DFT results

monoclinic hafnium oxide (space group P2₁/c, no. 14), C-on-O substitution (C(O)), 4-fold Hf-coordinated O site, mean distance 2.20 Å, total magnetic moment 1 μB for q = +1 and 0 μB for q = 0, metastable configuration for q = +1 / HISS + one-dimensional multiphonon theory with HSE06 coupling (remark: one charge is never the lowest (negative U); other routes probably dominate; depends on where the coupling is taken; such values missed their lab check badly, and real capture can be far faster) / direct multiphonon capture cross-section at 300 K (electron capture at charge +1): 1.2e-20 cm²